First-principles data

With DFT (PBE), we obtain for hexagonal Mo3ReS8 (space group P-6m2) (remark: doubtful: it includes the strain energy of another functional's geometry) a formation energy of -0.74 eV/atom.
With DFT (PBEsol), we obtain for triclinic CaC2 (space group P-1) (started as P-1 (form 1)) a formation energy of 0.07 eV/atom. As measured, CaC2 (C11, I4/mmm) has a formation enthalpy of -59.8 kJ/mol, or -0.207 eV/atom (298 K).
With SevenNet-0 (machine-learned potential), we obtain for rhombohedral ScAlN2 (space group R-3m) a formation energy of -1.52 eV/atom.
With WC, we obtain for orthorhombic TaMoN2 (space group Imm2) (remark: doubtful: it includes the strain energy of another functional's geometry) a formation energy of -1.18 eV/atom.